PBEsol gives a potassium-for-strontium substitution in intermetallic Sr$_2$Pt$_3$Sn (R-3m) (1 of 8 replaced) a density of states within about 0.4 eV of the Fermi energy of 0.438 states/eV per atom.